DFT results

| compound | symmetry | system | expt. | theory | result |
|---|---|---|---|---|---|
| HfSTe | - | two-dimensional crystal | - | DFT (PBE) | electronic density of states near the Fermi level (within about 0.2 eV) 0.149 states/eV per atom; average in-plane Young's modulus Y$_{2D}$ 59.28 N/m |
| platinum | - | - | shear modulus 59.7 GPa, Young's modulus 170 GPa (fcc), C11 347 GPa (cubic, single crystal, 298 K), C12 250.7 GPa (single crystal, 300 K) | DFT (PBEsol) | electronic density of states near the Fermi level (within about 0.2 eV) 1.790 states/eV per atom; average electron speed at the Fermi level 4.367 10⁵ m/s; shear modulus (VRH average) 66.02 GPa; Hill-averaged Young's modulus 184.1 GPa; elastic stiffness coefficient c$_{11}$ 358.3 GPa; elastic stiffness coefficient c$_{12}$ 255.6 GPa |
| hexagonal close-packed tin | - | at 3 GPa | - | DFT (r2SCAN) | electronic density of states near the Fermi level (within about 0.2 eV) 0.467 states/eV per atom |
| TiNbC2 | P4/mmm | at 3 GPa | - | DFT (PBE) | electronic density of states near the Fermi level (within about 0.2 eV) 0.322 states/eV per atom; average electron speed at the Fermi level 6.248 10⁵ m/s |
| molybdenum | Fm$\bar{3}$m | - | - | AM05 | electronic density of states near the Fermi level (within about 0.2 eV) 1.238 states/eV per atom; average electron speed at the Fermi level 5.636 10⁵ m/s |
| tantalum platinum silicide (TaPtSi) | F$\bar{4}$3m | at 16 GPa | - | DFT (r2SCAN) | electronic density of states near the Fermi level (within about 0.2 eV) 1.089 states/eV per atom; average electron speed at the Fermi level 2.857 10⁵ m/s |
| Si$_2$GeC | P$\bar{4}$m2 | -0.8% [110] uniaxial strain | - | DFT (LDA) | electronic density of states near the Fermi level (within about 0.2 eV) 0.218 states/eV per atom; average electron speed at the Fermi level 5.288 10⁵ m/s; strain energy 0.456 meV atom⁻¹; uniaxial normal stress (compression negative) -1.183 GPa |
| Zr2Ti2NbN5 | C2/m | -3% biaxial strain in the (001) plane | - | SCAN | electronic density of states near the Fermi level (within about 0.2 eV) 0.362 states/eV per atom |
| Sb | Pm-3m | at 3 GPa | - | DFT (PBEsol) | electronic density of states near the Fermi level (within about 0.2 eV) 0.473 states/eV per atom; average electron speed at the Fermi level 16.08 10⁵ m/s |
| face-centered cubic magnesium metal | - | - | - | TPSS | electronic density of states near the Fermi level (within about 0.2 eV) 0.470 states/eV per atom |
| SbVS$_4$ | P$\bar{6}$m2 | - | - | DFT (LDA) | electronic density of states near the Fermi level (within about 0.2 eV) 0.682 states/eV per atom; spin polarization near the Fermi level -19.81 %; largest atomic spin magnetic moment 0.467 μB |
| ordered W$_{0.375}$Mo$_{0.625}$ | Cmm2 | +3.6% uniaxial deformation along [100], cell otherwise fixed | - | DFT (LDA) | electronic density of states near the Fermi level (within about 0.2 eV) 0.646 states/eV per atom |